Computed values

optB88-vdW//rev-vdW-DF2 predicts that Ru(tmm) adsorbed on Ru(10-11) (tmm: trimethylenemethane) (remark: the same calculation in rev-vdW-DF2 missed its lab check) has an E_form (ref. Ru(s), CH₄(g), H₂(g)) of 2.96 eV.
BEEF-vdW on rev-vdW-DF2 geometries predicts that an ordered monolayer of the thiol C12H23F3S (R-SH → RS* + ½ H2, R = 12,12,12-trifluorododecyl) on (111) face of bare copper (4.55 molecules/nm², 1 per cell) (remark: this kind of calculation missed its lab check; without the metal adatoms that real thiolates bind; such changes were mostly too negative) has a coating-induced work function change of 0.27 eV.
r2SCAN-D4//ωB97X-D3(BJ) predicts that the gas-phase dissociative ionization e⁻ + Mg(NEtMe)(OH) → Mg(NEtMe)⁺ (rearranged) + OH + 2 e⁻ (remark: not checked against measurements) has a thermodynamic threshold (T = 0 K) of 11.18 eV.
scalar-relativistic ωB97M-V predicts that a two-atom system of uncharged In and Xe in free space (state: lowest found, energy reference: free atoms) (remark: not checked against measurements) has a V(r = 2.4 Å) of 2.307 eV, a V(r = 2.6 Å) of 1.183 eV, a V(r = 2.8 Å) of 0.578 eV, a V(r = 3 Å) of 0.255 eV, a V(r = 3.25 Å) of 0.060 eV and a V(r = 3.5 Å) of -0.019 eV.
optB88-vdW//rev-vdW-DF2 predicts that the surface reaction SiCl₂I_ads → SiClI_ads + Cl_ads on NiSi(111), Ni/Si termination (remark: the same calculation in rev-vdW-DF2 missed its lab check) has an ETS − EIS, with the adsorbed reactant as initial state of 0.19 eV.
r2SCAN+rVV10 + harmonic transition-state theory on rescaled r2SCAN geometries and vibrations predicts that interstitial hydrogen (Hᵢ) diffusion in Ti (space group P6₃/mmc) (over-barrier hopping only, along the fastest axis, only slightly anisotropic) (remark: the same calculation in r2SCAN missed its lab check on activation energies) has a log10 diffusivity (m²/s, T = 100 °C) of -14.2, a log10 diffusivity (m²/s, T = 400 °C) of -10.5, a log10 diffusivity (m²/s, T = 800 °C) of -8.9, an activation energy for diffusion from the Arrhenius slope at 400 °C of 0.60 eV and a base-10 logarithm of the Arrhenius prefactor for diffusion in m²/s at 400 °C of -6.1.
r2SCAN+rVV10 gives monolayer SnTe (SnS type) (-2% armchair strain, transverse lattice parameter fixed, optimized from a polar starting geometry) (remark: not checked against measurements) a valence band maximum relative to the vacuum above (at 0.80 of the way from Γ to X) of -4.110 eV and a conduction band minimum relative to the vacuum above (at 0.83 of the way from Γ to X) of -3.288 eV.
r2SCAN+rVV10 gives HCHO adsorbed on hydroxylated α-Al2O3(0001), with 15.3 bridging OH per nm² (coverage 0.73 per nm², intact) an energy cost of deforming the surface to its adsorbed geometry of 0.09 eV, an adsorbate deformation energy of 0.03 eV, an adsorbate-slab interaction energy, excluding deformation energies of -0.64 eV, an adsorption energy contribution from nonlocal vdW correlation of -0.15 eV, an adsorption ΔZPE of 0.08 eV and a top harmonic vibrational wavenumber of the adsorbate of 2976 cm^-1.
r2SCAN+rVV10 predicts that a Co atom (bonded to 7 C, and to 2 Ir of the surface) of intact adsorbed CoCp(CO)2 on clean (111) surface of iridium (surface concentration Γ = 0.98 nm⁻²) (remark: partly dissociated, with a bond stretched by over 18%; at best metastable, as a reacted form is lower) has a shortest Co-C bond distance of 1.93 Å, a longest Co–C bond length of 2.16 Å, a minimum Co–Ir bond distance to the substrate of 2.50 Å, a max. Co-Ir bond length (adsorbate-substrate) of 2.98 Å and a vertical distance above the highest heavy atom of the adsorbate-free surface of 2.2 Å.
HSE06 hybrid DFT predicts that interstitial Cl in trigonal Te (space group P3121) has a minimum Cl–Te interatomic distance in charge state +1 of 2.56 Å and a minimum Cl–Te interatomic distance in charge state -1 of 2.87 Å.
HSE06 on r2SCAN geometries gives an In atom (bonded to 6 O; 3.53 Å from the defect) at interstitial H (charge -1; as a hydroxyl; nearest metals Ga at 2.3 Å, Zn at 2.4 Å, Zn at 2.5 Å, Ga at 2.6 Å and In at 2.8 Å) in non-crystalline In–Ga–Zn oxide with [In]:[Ga]:[Zn] = 1:1:2 (remark: such values missed their lab check, which had only other elements; a learned potential made the glass; metals trap two of the electrons, and in HSE06 such forms are almost never as stable as charge +1; includes a lasting rearrangement of the glass) a C_Q (e²qQ/h) of ¹¹⁵In of 216 MHz.
optB88-vdW//rev-vdW-DF2 predicts that HI on the (110) surface of molybdenum (remark: the same calculation in rev-vdW-DF2 missed its lab check on binding energies; some starts fell apart, so it may be short-lived) has an adsorption free energy in the harmonic approximation at 200 °C and 10 Pa of 0.21 eV, an adsorption free energy in the harmonic approximation at 300 °C and 10 Pa of 0.43 eV and an adsorption free energy in the harmonic approximation at 400 °C and 10 Pa of 0.65 eV.